With r²SCAN, we obtain for Ca2Ni4AlGe3 (space group P-4m2) a shear modulus μ of 40.8 GPa, a modulus of elasticity in tension of 109 GPa, a Poisson ratio of 0.33, a crystallographic density D_x of 5.77 g/cm3, a bulk modulus of 105 GPa and a universal elastic anisotropy (A_U) of 0.81. With r²SCAN, we obtain for As2GePd6 (space group P-62m, hexagonal) a shear modulus μ of 32.2 GPa, a modulus of elasticity in tension of 90.5 GPa, a Poisson ratio of 0.41, a crystallographic density D_x of 10.3 g/cm3, a bulk modulus of 157 GPa and a universal elastic anisotropy (A_U) of 0.87. With r²SCAN, we obtain for Hf3NbC4 (space group R-3m) a shear modulus μ of 206 GPa, a modulus of elasticity in tension of 490 GPa, a Poisson ratio of 0.19, a crystallographic density D_x of 11.6 g/cm3, a bulk modulus of 262 GPa and a universal elastic anisotropy (A_U) of 0.02. With r²SCAN, we obtain for Ti3Ni4Bi4 (space group I-42m) a shear modulus μ of 55.0 GPa, a modulus of elasticity in tension of 141 GPa, a Poisson ratio of 0.28, a crystallographic density D_x of 9.36 g/cm3, a bulk modulus of 109 GPa and a universal elastic anisotropy (A_U) of 0.00.